First-principles data

Formula & Case & Theory & top-layer Be Bader charge [e] & net Bader charge on the Be atom in the second atomic layer [e] & q(Be) from Bader partitioning, layer 3 [e] & q_Bader(Be), fourth atomic layer [e] & Bader charge of Be in the sixth atomic layer [e] \\
\hline
unpassivated clean GaAs(110) surface & neutral Be atom on Ga's site, 1.35 nm² cell & r2SCAN+rVV10 & 1.57 & 1.56 & 1.57 & 1.57 & 1.57 \\